Simulation summary

Task: estimate the ωB97M-V/SMD//B3LYP-D4 result for the reaction Si(OH)F2-SiH3 + HF2⁻ (Si-Si cleavage, aqueous, Si cluster model) (associative attack at 1 molar etchant, with 3 more water molecules included explicitly) (remark: this method missed its lab check).
Answer: maximum Gibbs energy rise from the reactants or any minimum to a later transition state at 25 °C 62.1 kJ/mol, per-bond log10 TST rate (rate in s⁻¹) for 1 M etchant at T = 25 °C 1.9 and log10 of the dilute-limit bimolecular TST rate constant per bond in M⁻¹ s⁻¹ at 25 °C 4.1

Q: What does ωB97M-V/C-PCM//B3LYP-D4 give for the Mo–O bond-breaking reaction of MoO2(OH)-OMoO2OH (MoO3 cluster model) in water with NH2OH as the O-nucleophile (microsolvated by 3 extra waters, 1 mol/L etchant, metal binds the entering ligand first) (remark: this method missed its lab check; rough, as its top isn't a saddle; the metal has fewer neighbors than in many solids, so may react far more easily than its film; the metal may hold too few waters; ωB97M-V's barriers on metals are below measured ones; forms with a further bridge, which can be much lower, were left out)?
A: The maximum Gibbs energy rise from the reactants or any minimum to a later transition state at 25 °C is 54.0 kJ/mol and the per-bond log10 TST rate (rate in s⁻¹) for 1 M etchant at T = 25 °C is 3.3.

Task: estimate the PBE0-D3(BJ)/SMD//B3LYP-D4 result for the aqueous cleavage of the Ge-H bond of GeH(GeH3)2-H (a cluster model of germanium) by water (helped by ethylenediamine) (3 further explicit waters, etchant at 1 mol/L, associative path) (remark: this method missed its lab check; rough, as its top isn't a saddle; ωB97M-V's barriers for Ge and SiGe are far above those from measured etch rates).
Answer: maximum Gibbs energy rise from the reactants or any minimum to a later transition state at 25 °C 147.4 kJ/mol and per-bond log10 TST rate (rate in s⁻¹) for 1 M etchant at T = 25 °C -13.0

Q: What does ωB97M-V/SMD//B3LYP-D4 give for Nb–N bond scission in NbO(OH)2-NHNbO(OH)2 (oxidized Nb nitride surface cluster) by aqueous HF in the presence of H3O⁺ (3 additional explicit water molecules, 1 M preassociated etchant, incoming ligand binds to the metal first) (remark: this method missed its lab check; the metal has fewer neighbors than in many solids, so may react far more easily than its film; the metal may hold too few waters; ωB97M-V's barriers on metals are below measured ones; forms with a further bridge, which can be much lower, were left out)?
A: The maximum Gibbs energy rise from the reactants or any minimum to a later transition state at 25 °C is 46.2 kJ/mol and the log10 of the pseudo-first-order Eyring rate constant per bond in s⁻¹ at 25 °C and 1 mol/L preassociated etchant is 4.7.

Q: What does ωB97M-V/C-PCM//B3LYP-D4 give for the rupture of the Ge–H bond in Ge(GeH3)(OH)2-H (a cluster representing germanium) on reaction with OH⁻ in aqueous medium (associative attack at 1 molar etchant, with 3 more water molecules included explicitly) (remark: this method missed its lab check; ωB97M-V's barriers for Ge and SiGe are far above those from measured etch rates)?
A: The maximum Gibbs energy rise from the reactants or any minimum to a later transition state at 25 °C is 83.3 kJ/mol and the per-bond log10 TST rate (rate in s⁻¹) for 1 M etchant at T = 25 °C is -1.8.

Task: estimate the ωB97M-V/SMD//B3LYP-D4 result for the aqueous cleavage of the As-O bond of As(OH)2-OAs(OH)2 (a cluster model of the native oxide of a III-V compound of As) by HF with H3O⁺ (with 3 extra waters treated explicitly, 1 mol L⁻¹ preassembled etchant, direct pathway involving no adduct) (remark: this method missed its lab check).
Answer: maximum Gibbs energy rise from the reactants or any minimum to a later transition state at 25 °C 51.2 kJ/mol and log10 of the pseudo-first-order Eyring rate constant per bond in s⁻¹ at 25 °C and 1 mol/L preassociated etchant 3.8

Q: What does ωB97M-V/SMD//B3LYP-D4 give for the aqueous Si(CH3)2(NH2)-NHSiH3 + HF2⁻ reaction (Si–N cleavage, SiCN cluster model) (3 additional explicit H₂O, etchant at 1 mol L⁻¹, alternative pathway (associative) rather than the lowest found) (remark: this method missed its lab check; ωB97M-V's Si-N barriers are far below those from measured etch rates)?
A: The maximum Gibbs energy rise from the reactants or any minimum to a later transition state at 25 °C is 89.9 kJ/mol.

Q: What does LC-ωPBE-D3(BJ)/SMD//B3LYP-D4 give for Si–Si backbond rupture by HF2⁻ in an aqueous medium at a Si(111) site modeled as a Si(OH)-Si corner of a Si10 cage with H termination (associative attack at 1 molar etchant, with 3 more water molecules included explicitly) (remark: this method missed its lab check)?
A: The maximum Gibbs energy rise from the reactants or any minimum to a later transition state at 25 °C is 92.0 kJ/mol and the per-bond log10 TST rate (rate in s⁻¹) for 1 M etchant at T = 25 °C is -3.3.

Task: estimate the LC-ωPBE-D3(BJ)/SMD//B3LYP-D4 result for the aqueous cleavage of the Si-C bond of Si(CH3)3-CH3 (a cluster model of a low-k organosilicate) by HF2⁻ (3 further explicit waters, etchant at 1 mol/L, an alternative to the lowest path found, direct path with no adduct) (remark: this method missed its lab check).
Answer: maximum Gibbs energy rise from the reactants or any minimum to a later transition state at 25 °C 209.9 kJ/mol

Q: What does ωB97M-V/SMD//B3LYP-D4 give for the aqueous ZrF3-OZr(OH)3 + OH⁻ reaction (Zr–O cleavage, ZrO2 cluster model) (hydrolysis in 1 M etchant with 3 extra explicit solvent waters) (remark: this method missed its lab check; the metal has fewer neighbors than in many solids, so may react far more easily than its film; the metal may hold too few waters; ωB97M-V's barriers on metals are below measured ones; forms with a further bridge, which can be much lower, were left out)?
A: The maximum Gibbs energy rise from the reactants or any minimum to a later transition state at 25 °C is 62.4 kJ/mol and the per-bond log10 TST rate (rate in s⁻¹) for 1 M etchant at T = 25 °C is 1.9.

Q: What does ωB97M-V/C-PCM//B3LYP-D4 give for the aqueous cleavage of the B-O bond of B(OH)2-OSi(OH)3 (a cluster model of borosilicate glass) by NH3 (3 further explicit waters, etchant at 1 mol/L, an alternative to the lowest path found, associative path) (remark: this method missed its lab check)?
A: The maximum Gibbs energy rise from the reactants or any minimum to a later transition state at 25 °C is 103.1 kJ/mol.

Task: estimate the LC-ωPBE-D3(BJ)/SMD//B3LYP-D4 result for the oxidation of the Ge–Ge bond in the Ge model cluster Ge(GeH3)2(OH)-GeH3 by aqueous H2O2 (3 additional explicit water molecules, 1 M etchant, single-step oxidation) (remark: this method missed its lab check; B3LYP-D4 and ωB97M-V disagree, so the saddle may be misplaced; ωB97M-V's barriers for Ge and SiGe are far above those from measured etch rates).
Answer: maximum Gibbs energy rise from the reactants or any minimum to a later transition state at 25 °C 189.4 kJ/mol and per-bond log10 TST rate (rate in s⁻¹) for 1 M etchant at T = 25 °C -20.4